Simulation summary

Task: estimate the HSE result for Zr2FeSi2 [C2/m] (remark: doubtful: it includes the strain energy of another functional's geometry).
Answer: ΔHf -0.67 eV/atom

Task: estimate the r2SCAN+rVV10 result for TlI-type thallium bromide.
Answer: ΔHf -1.10 eV/atom
As measured, TlBr (Pm-3m) has a formation enthalpy of -41.4 kcal/mol (single crystal, 298 K).

Task: estimate the optB88-vdW result for ZrTaSe2Te2 [P-3m1] (remark: doubtful: it includes the strain energy of another functional's geometry).
Answer: ΔHf -0.87 eV/atom

Task: estimate the HSE result for TiHf6Zr2 [Amm2].
Answer: ΔHf 0.07 eV/atom

Task: estimate the GGA-PBEsol result for In3Sn [Pm-3m].
Answer: ΔHf -0.01 eV/atom

Task: estimate the r2SCAN+SOC result for Nb2Te3 [P21/m] (remark: doubtful: it includes the strain energy of another functional's geometry).
Answer: ΔHf -0.52 eV/atom

Q: What does GGA-PBEsol give for Rb2PbSnGeSe4 [Cm]?
A: The ΔHf is -0.68 eV/atom.

Q: What does r2SCAN+SOC give for La4Pd4ZnSn3 [Pm] (remark: doubtful: it includes the strain energy of another functional's geometry)?
A: The ΔHf is -0.91 eV/atom.

Task: estimate the DFT-LDA result for Mg4Y5Zn [P4/mmm] (remark: doubtful: it includes the strain energy of another functional's geometry).
Answer: ΔHf -0.13 eV/atom

Task: estimate the optB86b-vdW result for Rh5Zn4Si [P4/mmm] (remark: doubtful: it includes the strain energy of another functional's geometry).
Answer: ΔHf -0.49 eV/atom

Task: estimate the r²SCAN result for EuIn2 [Imma].
Answer: ΔHf -0.62 eV/atom

Task: estimate the r²SCAN result for Sr2IrGa2 [C2/m].
Answer: ΔHf -0.54 eV/atom

Task: estimate the r²SCAN result for Co5PtNi2 [Cm].
Answer: ΔHf -0.01 eV/atom

Q: What does SG4 give for Ti12ZnSn3 [Im-3m]?
A: The ΔHf is -0.30 eV/atom.

Q: What does PET-OMat-S+D3(BJ) (machine-learned potential) give for CdMg2HgS3Se [Amm2]?
A: The ΔHf is -0.91 eV/atom.

Task: estimate the PET-MAD-S 1.6 (machine-learned potential) result for SnPtTa4S12 [P-1] (remark: doubtful: it includes the strain energy of another functional's geometry).
Answer: ΔHf -0.93 eV/atom

Task: estimate the WC result for Sn2ZnO3 [Pmn21] (remark: doubtful: it includes the strain energy of another functional's geometry).
Answer: ΔHf -1.20 eV/atom

Task: estimate the SOGGA result for Ta4CoIr5Al6 [I-42m] (remark: doubtful: it includes the strain energy of another functional's geometry).
Answer: ΔHf -0.42 eV/atom

Q: What does PET-MAD-S 1.6 (machine-learned potential) give for PtPd3P [C2/m]?
A: The ΔHf is -0.40 eV/atom.

Q: What does r²SCAN give for RuPdP [F-43m]?
A: The ΔHf is -0.52 eV/atom.

Q: What does GGA-PBEsol give for Hf3Ru2NiGa2Al [Amm2]?
A: The ΔHf is -0.64 eV/atom.

Task: estimate the GGA-PBEsol result for V4CrIr5 [P4/mmm].
Answer: ΔHf -0.44 eV/atom

Task: estimate the GGA-PBEsol result for hafnium lead carbide MAX phase.
Answer: ΔHf -0.71 eV/atom

Q: What does mBEEF give for yttrium scandate (YScO3) [Pmn21] (remark: doubtful: it includes the strain energy of another functional's geometry)?
A: The ΔHf is -3.71 eV/atom.